{"compound": "Sn₃Ge₄Si₅", "space_group": "#1", "system": "neutral germanium vacancy defect (site 4 of 4), 24 atoms per supercell, pure elements as reference", "method": "DFT-HSE06", "remark": "doubtful: it includes the strain energy of another functional's geometry", "formation energy [eV]": 2.09}